The point defect Re(Ti) in rutile titania (charge 0, spin 3/2, about D2h symmetry, nucleus: Ti with 6 O at 1.93 to 1.99 Å, 3.58 Å from the atom with the most spin, mean of 4 alike) was studied in PBEsol on HSE06 geometries (remark: hardly checked against measurements for such a metal; much of the isotropic part may be the PAW potential's error; the orbital term is left out, and may be large), where its isotropic part of the ⁴⁷Ti hyperfine tensor equals 0.02 MHz. Within PBEsol on HSE06 geometries, the F(O)-Ti(Hf) associate in HZO (HfZrO4) (Pc) (polar orthorhombic phase, Hf and Zr in alternate (001) planes, charge 0, spin 1/2, on the O site with 2 Hf and 1 Zr at a mean 2.11 Å, about C1 symmetry, nucleus: Ti with 6 O at 2.02 to 2.43 Å and 1 F at 2.15 Å, part of the defect and with the most spin) (remark: transition-metal guests' couplings missed their lab check; much of the isotropic part may be the PAW potential's error; the orbital term is left out, and may be large) is found to have an isotropic part of the ⁴⁷Ti hyperfine tensor of 35.4 MHz. The S(O)-Ti(Hf) associate in monoclinic hafnia (charge -2, spin 1, on the O site with 3 Hf at a mean 2.08 Å, about C1 symmetry, nucleus: Ti with 6 O at 2.16 to 2.31 Å and 1 S at 2.33 Å, part of the defect and with the most spin) was studied in r2SCAN on HSE06 geometries (remark: transition-metal guests' couplings missed their lab check; much of the isotropic part may be the PAW potential's error; the orbital term is left out, and may be large; in a test radical the isotropic part was over 25% off the all-electron value), where its isotropic part of the ⁴⁷Ti hyperfine tensor equals 16.9 MHz. Within PBEsol on HSE06 geometries, Na on Mg's site next to Ti on Mg's site in MgO (Fm-3m) (charge -1, spin 1, about C2v symmetry, nucleus: Ti with 6 O at 2.13 to 2.20 Å, part of the defect and with the most spin) (remark: transition-metal guests' couplings missed their lab check; much of the isotropic part may be the PAW potential's error; the orbital term is left out, and may be large) is found to have an isotropic part of the ⁴⁷Ti hyperfine tensor of 29.9 MHz. The C(O)-Ti(Ga) associate in monoclinic gallium(III) oxide (charge 0, spin 1/2, on the Ga site with 6 O at a mean 2.00 Å and the O site with 3 Ga at a mean 1.87 Å, about Cs symmetry, nucleus: Ti with 1 C at 1.91 Å and 5 O at 1.92 to 2.15 Å, part of the defect, 1.91 Å from the atom with the most spin) was studied in HSE06 (remark: transition-metal guests' couplings missed their lab check; this charge is never the stable one; much of the isotropic part may be the PAW potential's error; the orbital term is left out, and may be large), where its isotropic part of the ⁴⁷Ti hyperfine tensor equals 4.80 MHz. Within r2SCAN on HSE06 geometries, the point defect Mn(Ti) in antiferrodistortive STO (charge -1, spin 2, about C1 symmetry, nucleus: Ti with 6 O at 1.80 to 2.05 Å, 3.89 Å from the atom with the most spin) (remark: hardly checked against measurements for such a metal; some of the distortion may be the host's own; in a test radical the isotropic part was over 25% off the all-electron value) is found to have an isotropic part of the ⁴⁷Ti hyperfine tensor of -0.99 MHz and an axial component of the ⁴⁷Ti hyperfine tensor, (A∥ − a_iso)/2 of -0.24 MHz. The P(Si)-Ti(Hf) associate in hafnon (hafnium orthosilicate) (charge 0, spin 1/2, about C2v symmetry, nucleus: Ti with 8 O at 2.08 to 2.63 Å, part of the defect and with the most spin) was studied in DD-PBE0 on HSE06 geometries (remark: transition-metal guests' couplings missed their lab check; much of the isotropic part may be the PAW potential's error; the orbital term is left out, and may be large), where its isotropic part of the ⁴⁷Ti hyperfine tensor equals 49.3 MHz. Within r2SCAN on HSE06 geometries, Ti on Si's site next to interstitial F in 4H-SiC (P63mc) (4H polytype, charge 0, spin 1/2, on the quasi-cubic site of Si, about Cs symmetry, nucleus: Ti with 1 F at 1.87 Å, 4 C at 1.99 to 2.20 Å and 3 Si at 2.53 to 2.58 Å, part of the defect and with the most spin) (remark: transition-metal guests' couplings missed their lab check; this charge is never the stable one; much of the isotropic part may be the PAW potential's error; the orbital term is left out, and may be large; in a test radical the isotropic part was over 25% off the all-electron value) is found to have an isotropic part of the ⁴⁷Ti hyperfine tensor of 14.9 MHz.